DFT results

pristine Cu(100), reaction HfCl4 → HfCl3* + Cl*, 1.01 nm² cell, gas at 10 Pa
functional: transition-state theory on r2SCAN+rVV10
remark: this method missed its lab check on sticking probabilities
Arrhenius activation energy at 250 °C, relative to the adsorbed state: 0.35 eV
log10(A / s⁻¹) for the reaction from the adsorbed state at 250 °C: 13.5
log10 of the first-order rate constant for reaction of the adsorbed species, in s⁻¹, at 250 °C: 10.1
base-10 logarithm of the reverse rate coefficient in s⁻¹ at 250 °C: 11.6
log10(forward TOF / s⁻¹) at 250 °C, without the back reaction: 4.1

adsorbed CH2CHCH2 on the Si-terminated (011) facet of IrSi (axes chosen so that b < a < c)
functional: r2SCAN+rVV10//rev-vdW-DF2
remark: the same calculation in rev-vdW-DF2 missed its lab check
ΔE_form (ref. CH4(g) and H2(g)): 1.91 eV

the reaction CF2O* → CFO* + F* on Co(0001)
functional: optB88-vdW//rev-vdW-DF2
remark: the same calculation in rev-vdW-DF2 missed its lab check
activation barrier relative to the adsorbed reactant: 0.05 eV
apparent activation barrier, referenced to the gas-phase reactant: -0.51 eV

gaseous CoOCl2, name: dichlorooxocobalt
functional: ωB97X-D3(BJ)
cobalt–oxygen distance: 1.562 angstrom
centre-to-ligand Co–Cl distance: 2.077 angstrom
Cl-Co-Cl bond angle: 145 deg
angle subtended at Co by Cl and O: 108 deg